compound  symmetry  system  theory  γ_surf [J/m^2]
Lu5Ag2Sb  No. 140  (102) face  r²SCAN+rVV10  1.35